a-Si:H with 10 at.% H (H12Si108 model), one Ne atom, site of lowest insertion energy in one supercell, nearest atom of the unperturbed glass 2.6 Å from its center, tightest contact Ne–H 2.62 Å / r²SCAN+rVV10 (remark: not checked against measurements; a learned potential made the glass) / gas insertion energy E_ins (w.r.t. the free gas, negative for binding) -0.15 eV / vibrational zero-point contribution to the solution energy E_sol 0.01 eV
excess Cu atom in non-crystalline InGaZnO4, +1 charge state, Fermi level at the middle of the gap, averaged over supercells using the most stable site in each / PBEsol on r²SCAN geometries (remark: not checked against measurements; a learned potential made the glass) / E_sol (ref. bulk Cu) -0.57 eV / solution energy relative to a free Cu atom -4.64 eV
amorphous carbon-doped silicon oxide (SiCOH) with a methyl/Si molar ratio of two thirds (represented by Si27C18O45H54), one triplet O2 molecule, site of lowest insertion energy in one supercell, nearest atom of the unperturbed glass 2.82 Å from its center, tightest contact O–H 2.61 Å / PBE0-D3(BJ) on r²SCAN+rVV10 geometries (remark: not checked against measurements; the glass is a bond-switching model; the search can miss sites where the gas takes an electron or reacts) / gas insertion energy E_ins (w.r.t. the free gas, negative for binding) -0.20 eV
excess In atom in non-crystalline Al3O3N, +1 charge state, Fermi level at the middle of the gap, averaged over supercells using the most stable site in each / HSE06 on r²SCAN geometries (remark: not checked against measurements; a learned potential made the glass) / solution energy relative to a free In atom -0.57 eV
an extra Ru atom in amorphous HfSiO4, charge -1, Fermi level at mid-gap, mean over cells' lowest sites / DD-PBE0 on r²SCAN geometries (remark: not checked against measurements; a learned potential made the glass) / solution energy relative to a free Ru atom -0.30 eV
interstitial Be in a-SiCN:H with 39 at.% H, +1 charge state, Fermi level at the middle of the gap, averaged over supercells using the most stable site in each / r²SCAN+rVV10 on r²SCAN geometries (remark: not checked against measurements; the glass is a bond-switching model; charge or spin leaves the guest in some cells) / E_sol (ref. bulk Be) 1.26 eV / solution energy relative to a free Be atom -2.62 eV
NiSi in Pnma, Ti on Si's site, rich limits set by the pure elements or spontaneous vacancies, ignoring other compounds / optB86b-vdW on r²SCAN geometries (remark: not checked against measurements) / solution energy of Ti under Ni-rich conditions, relative to bulk Ti -0.43 eV / solution energy of Ti under Si-rich conditions, relative to bulk Ti 0.55 eV
Ir in Fm-3m, interstitial H, most stable site, H taken from H2 gas / r²SCAN+rVV10 on rescaled r²SCAN geometries / solution energy E_sol excluding zero-point energy 1.04 eV / E_sol incl. r2SCAN ZPE 0.99 eV
an extra K atom in porous organosilicate glass (SiCOH) with two methyl groups to three Si, charge +1, Fermi level at mid-gap, mean over cells' lowest sites / r²SCAN+rVV10 on r²SCAN geometries (remark: not checked against measurements; the glass is a bond-switching model) / E_sol (ref. bulk K) -1.90 eV / solution energy relative to a free K atom -2.82 eV
excess Sb atom in non-crystalline Al2O3, -1 charge state, Fermi level at the middle of the gap, averaged over supercells using the most stable site in each / r²SCAN+rVV10 on r²SCAN geometries (remark: not checked against measurements; a learned potential made the glass) / E_sol (ref. bulk Sb) 3.82 eV / solution energy relative to a free Sb atom 1.03 eV
a-La2O3, one H2O molecule, site of lowest insertion energy in one supercell, nearest atom of the unperturbed glass 2.45 Å from its center, tightest contact H–O 1.51 Å / r²SCAN on r²SCAN+rVV10 geometries (remark: not checked against measurements; a learned potential made the glass; bonds of the glass change; for the intact gas, which may also react with the glass; the energy may include a settling of the glass) / gas insertion energy E_ins (w.r.t. the free gas, negative for binding) -0.70 eV
TaN in P-6m2, Al on N's site, rich limits set by the pure elements or spontaneous vacancies, ignoring other compounds / r²SCAN (remark: not checked against measurements; may not be converged with the cell's size) / solution energy of Al under Ta-rich conditions, relative to bulk Al 7.26 eV / solution energy of Al under N-rich conditions, relative to bulk Al 9.92 eV